Computed values

[r²SCAN] CaY₂Si₃O₁₀ (P-1): number of electrons in occupied 4d states per Y atom = 1.1, centroid of the occupied Y 4d PDOS (E_VBM = 0) = -2.76 eV, number of electrons in occupied 3p states per Si atom = 0.9, centroid of the occupied Si 3p PDOS (E_VBM = 0) = -3.95 eV, number of electrons in occupied 2p states per O atom = 5.1, centroid of the occupied O 2p PDOS (E_VBM = 0) = -2.27 eV
[r²SCAN] NaYSiS₄ (P2₁): avg. Bader vol. (Na) = 10.3 Å^3, avg. Bader vol. (Y) = 14.6 Å^3, avg. Bader vol. (Si) = 5.3 Å^3, avg. Bader vol. (S) = 32.0 Å^3
[r²SCAN] Mg5Pt6Zn (Cmmm): closest Mg–Pt contact distance = 2.69 Å, closest Pt–Zn contact distance = 2.69 Å
[r2SCAN+U shifted to the HSE06 gap] La₄NiCo₃O₁₂ (P-1): refractive index n for 589 nm light polarised almost normal to the a–b plane = 3.03, 589 nm refractive index along an indicatrix axis inclined at 11° to a = 3.69, RI at 589 nm (vibration direction 12° from b) = 3.74
[r²SCAN] Y2IrSn6 (Cmmm): formation energy from the elements = -0.52 eV atom⁻¹
[r²SCAN] Ca₃La₃Ni₄ (Amm2): reflectivity (450 nm) = 54 %, reflectivity (550 nm) = 58 %, reflectivity (633 nm) = 58 %, reflectivity (650 nm) = 58 %
[r2SCAN+rVV10] Sc2S3-type Lu₂Se₃: formation energy from the elements = -2.10 eV atom⁻¹
[r²SCAN] V₄Cr₅Al (P4/mmm): worst-axis ρ0λ = 49.6 ×10⁻¹⁶ Ω m², spin polarization P of the electric current = -28 %